Calculated properties

[r2SCAN] Ni5Pt4Ir [P4/mmm, No. 123], (1 0 1) surface, 10.6 Å film: mean density of states in a window of roughly ±0.2 eV centred on EF = 0.948 states/eV per atom, degree of spin polarisation around EF = -30.64 %, maximum atom-resolved spin moment = 1.140 μB
[HSE06] Ga2Ir4SrGe4 [I-42m, No. 121], (0 0 1) surface, 8.9 Å film: mean density of states in a window of roughly ±0.2 eV centred on EF = 0.339 states/eV per atom
[WC] ZrIrCuAl [F-43m]: mean density of states in a window of roughly ±0.2 eV centred on EF = 0.709 states/eV per atom, avg. Fermi velocity vF = 3.462 10⁵ m/s
[OFR2] InPtCe [P-62m, No. 189]: mean density of states in a window of roughly ±0.2 eV centred on EF = 2.098 states/eV per atom
[LDA] SnSc4C2Se [P-6m2, No. 187]: mean density of states in a window of roughly ±0.2 eV centred on EF = 0.261 states/eV per atom
[PBEsol] Pd6Au5Ag [P2/m], (001) surface, 13.7 Å film: mean density of states in a window of roughly ±0.2 eV centred on EF = 0.762 states/eV per atom
[r²SCAN+D3(BJ)] Li2RuBr6 [P-31m], sheet, 1 layer (remark: doubtful: the run may have ended in a false, metastable or unconverged electronic or spin state): mean density of states in a window of roughly ±0.2 eV centred on EF = 0.496 states/eV per atom
[r²SCAN+rVV10] MnCr2 [P-3m1, No. 164], (10-11) surface, 9.9 Å film: mean density of states in a window of roughly ±0.2 eV centred on EF = 1.230 states/eV per atom
[rMS-RPBEl] HfAu [P4/nmm, No. 129], (0 0 1) surface, 12.5 Å film: mean density of states in a window of roughly ±0.2 eV centred on EF = 0.701 states/eV per atom
[r²SCAN+rVV10] AlAg2Ti [P4/mmm, No. 123], (1 1 0) surface, 6.3 Å film (remark: doubtful): mean density of states in a window of roughly ±0.2 eV centred on EF = 0.535 states/eV per atom
[r2SCAN] Zn2Ir3 [R-3m, No. 166], (10-11) surface, 9.4 Å film: mean density of states in a window of roughly ±0.2 eV centred on EF = 0.824 states/eV per atom
[HSE06] VHfGe [P4/nmm, No. 129], (1 0 0) surface, 3.7 Å film: mean density of states in a window of roughly ±0.2 eV centred on EF = 0.564 states/eV per atom
[BEEF-vdW] Co2AgSn4 [R-3m]: mean density of states in a window of roughly ±0.2 eV centred on EF = 0.547 states/eV per atom
[BEEF-vdW] Ba2La4Sb3O2 [I4/mmm], (101) surface, 14.5 Å film: mean density of states in a window of roughly ±0.2 eV centred on EF = 0.695 states/eV per atom
[PBEsol] lead(IV) sulfide, (010) slab, about 10 Å thick, with Mn for the outermost Pb: mean density of states in a window of roughly ±0.2 eV centred on EF = 0.215 states/eV per atom, maximum atom-resolved spin moment = 4.238 μB
[HSEsol] AuZr4Ge [P4/mcc, No. 124], (1 0 1) surface, 8.4 Å film: mean density of states in a window of roughly ±0.2 eV centred on EF = 0.666 states/eV per atom
[PBEsol] Sn4CuAuPd2, (10-10) slab, about 11 Å thick: mean density of states in a window of roughly ±0.2 eV centred on EF = 0.514 states/eV per atom
[HSE06] MgY2Ag [P4/mmm], (110) surface, 5.2 Å film: mean density of states in a window of roughly ±0.2 eV centred on EF = 0.937 states/eV per atom
[r²SCAN+rVV10] iron monoaluminide [Imma, No. 74], (0 0 1) surface, 12.2 Å film: mean density of states in a window of roughly ±0.2 eV centred on EF = 0.507 states/eV per atom, degree of spin polarisation around EF = -32.58 %, maximum atom-resolved spin moment = 2.755 μB
[PBEsol] TaRhAl2 [P4/mmm]: mean density of states in a window of roughly ±0.2 eV centred on EF = 0.322 states/eV per atom, shear modulus (VRH average) = 92.30 GPa, aggregate Young's modulus Y (VRH) = 237.2 GPa, elastic constant C11 = 327.9 GPa, elastic constant C12 = 100.1 GPa, elastic constant C13 = 144.5 GPa
[r2SCAN] MnMoSc2 [P4mm, No. 99]: mean density of states in a window of roughly ±0.2 eV centred on EF = 0.944 states/eV per atom, avg. Fermi velocity vF = 2.186 10⁵ m/s
[r2SCAN] Nb2TiN3 [P-6m2, No. 187], (11-20) surface, 7.3 Å film: mean density of states in a window of roughly ±0.2 eV centred on EF = 0.435 states/eV per atom
[HISS] Cu3Sn2Bi [P63/mmc], (10-10) surface, 10.9 Å film (remark: doubtful): mean density of states in a window of roughly ±0.2 eV centred on EF = 0.295 states/eV per atom
[MS-PBEl] SnPd6Sb2 [P-62m, No. 189], (10-10) surface, 19.3 Å film: mean density of states in a window of roughly ±0.2 eV centred on EF = 0.365 states/eV per atom